First-principles data

CdNiC2O6 [R-3], Co_Ni defect, 1 in every 7 substituted by DFT-PBEsol -> calculated occupied-unoccupied gap 0.455 eV
Ta3S5 [P1] by hybrid DFT (HSE06) -> calculated occupied-unoccupied gap 0.026 eV
Cu2GaAlO4 [Imm2], Hg_Cu defect (site 2 of 3), 1 in every 8 substituted by DD-r2SCANH -> calculated occupied-unoccupied gap 1.283 eV, net μ_spin per cell 1 μB, largest atomic spin magnetic moment 0.186 μB
Cu2HgSnS4 [I-42m], As substituting for Sn, 1 in 4 by DFT (r2SCAN) -> calculated occupied-unoccupied gap 0.000 eV